Simulation summary

Pb2AlTaO6 in R-3 / DFT-PBEsol / hole effective mass (harmonic mean over directions): 0.430 m₀ / G_Hill: 96.92 GPa / VRH-averaged elastic modulus E: 248.0 GPa / elastic constant C11: 324.3 GPa / elastic constant C12: 124.3 GPa
lithium carbodiimide in R-3m, No. 166 / r2SCAN0 / calculated minimum vertical band gap: 6.583 eV
HgIn4Sb4S in R3m, No. 160, +2% [1-100] uniaxial strain / DFT-PBEsol (remark: without LO-TO splitting) / maximum zone-center phonon frequency (no LO-TO splitting): 291 cm^-1
K2TlInO4 (potassium thallium indium oxide) in P2/m, No. 10 / TASK (remark: doubtful) / hole effective mass (harmonic mean over directions): 1.496 m₀
YCo2P2 (yttrium cobalt phosphide) in I4/mmm, No. 139 / DFT-PBEsol / elastic constant C13: 106.3 GPa / elastic constant C33: 273.1 GPa / elastic constant C44: 126.3 GPa / maximum site-projected spin moment: 0.594 μB / ν_VRH: 0.223 / longitudinal sound velocity v_l (polycrystalline): 6.876 km s⁻¹
Ra3Sr3SO5 in Cm, No. 8 / DFT-r2SCAN / calculated band gap: 3.3 eV
SrMo2Si2C in P4/mmm, No. 123, +2.4% shear, axes [100] and [001] / DFT-HSE06 / DOS near E_F (about ±0.2 eV): 0.275 states/eV per atom / energy difference ΔE with respect to the unstrained lattice: 2.819 meV/atom / shear stress τ: 2.309 GPa
Zr3Rh2PdAl3 in P-62m / DFT-PBEsol / calculated band gap: 0.0 eV
Cd2SiTe4 in I-42m, No. 121 / DFT (LDA) / volume: 32 Å3/atom
A15 Mo3Pt / DFT-PBEsol / B_0: 291 GPa
ordered Sr0.5Ca0.5O in P4/mmm, No. 123, (1,1) superlattice / DFT-r2SCAN / volume: 16 Å3/atom
K2CdFCl3 in Immm, No. 71 / DFT-r2SCAN / volume: 26 Å3/atom
Ga5In3Sb8 in P3m1 / DFT-r2SCAN (remark: without LO-TO splitting) / maximum zone-center phonon frequency (no LO-TO splitting): 214 cm^-1
strontium digermanide in R-3m, No. 166 / MACE-MPA-0 (machine-learned potential) (remark: without LO-TO splitting) / maximum zone-center phonon frequency (no LO-TO splitting): 192 cm^-1
Mg2HgZn2Te5 (magnesium mercury zinc telluride) in R3m, No. 160, +6.75% shear, axes [0001] and [11-20] / PET-OMAD-S (machine-learned potential) / energy difference ΔE with respect to the unstrained lattice: 5.175 meV/atom / shear stress τ: 0.805 GPa
CdZn5O6 (cadmium zinc oxide) in P31m, No. 157 / DFT-r2SCAN / volume: 12 Å3/atom